DFT results

InScTe3 in Cmc2_1, no. 36 was studied in r²SCAN, where its shear modulus equals 11 GPa and its Young's modulus equals 28 GPa.
InZr2N in P6_3/mmc, no. 194 was studied in r²SCAN+rVV10, where its shear modulus equals 89 GPa and its Young's modulus equals 221 GPa.
Within r²SCAN, Cu3Pd2Pr in Imm2, no. 44 is found to have a shear modulus of 36 GPa and a Young's modulus of 97 GPa.
Within r²SCAN, Ti4CdN3 in P6_3/mmc, no. 194 is found to have a shear modulus of 113 GPa and a Young's modulus of 284 GPa.